LDA (VWN) gives Rh₃CuAl₄ (Pmmm, orthorhombic) a density of states within about 0.4 eV of the Fermi level of 0.364 states/eV per atom.
GAM gives a Se_{S} center (4-fold site) in Pd₃S₈ (R3̄, rhombohedral) (substitution level 1/24) a density of states within about 0.4 eV of the Fermi level of 0.495 states/eV per atom.
optPBE-vdW gives Y₃Ir₂RhZn₃ (P6̄2m, hexagonal) a density of states within about 0.4 eV of the Fermi level of 0.497 states/eV per atom.
OFR2 gives a C_{N} center (site 5 of 6) in HfZr₄NbN₆ (P3m1, trigonal) (substitution level 1/18) a density of states within about 0.4 eV of the Fermi level of 0.331 states/eV per atom.